Computed values

- (0001)-oriented α-quartz (SiO2) with surface fluorine at an areal density of 9.7 atoms/nm², etch step (*O)2SiF2 + HCl(g) → (*O)SiClF2 + *OH (HCl breaking the Si-O back bond), in-plane cell area of 1.44 nm²: HSE06-D3(BJ)//r2SCAN+rVV10 (remark: not checked against measurements) ΔE_ads prior to reaction (< 0 when bound) -0.20 eV, ΔE (separated reactants → product) 0.60 eV, energy of reaction from isolated reactants to product at the most favorable site sampled 0.18 eV
- mono-H-terminated Si(111), one H per top-layer Si, etch step (*Si)GeCl3 + HF(g) → *SiH + GeCl3F(g) (HF breaking the last Ge-Si back bond), cell area 1.15 nm²: ωB97M-V//r2SCAN+rVV10 (remark: not checked against measurements) ΔE_ads before reaction (negative if bound) -0.24 eV, reaction energy ΔE = E(separated products) − E(separated reactants) 0.35 eV, reaction energy to the adsorbed products, referenced to the separated reactants, excluding desorption 0.05 eV, product desorption energy 0.30 eV